DFT results

* Co–Sb pair (neutral atoms, isolated), lowest electronic state found, relative to the separated-atom limit: scalar-relativistic r2SCAN (remark: not checked against measurements; r2SCAN's free Co atom has a configuration that isn't the lowest in CCSD(T)) interaction energy (1 Å apart) 158.8 eV, interaction energy (1.1 Å apart) 99.38 eV, interaction energy (1.2 Å apart) 62.42 eV, interaction energy (1.3 Å apart) 39.89 eV, interaction energy (1.4 Å apart) 25.33 eV, interaction energy (1.5 Å apart) 15.45 eV
* C–Ba pair (neutral atoms, isolated), lowest electronic state found, relative to the separated-atom limit: scalar-relativistic CCSD(T) (remark: not checked against measurements) interaction energy (1.6 Å apart) 1.871 eV, interaction energy (1.8 Å apart) -0.553 eV, interaction energy (2 Å apart) -1.411 eV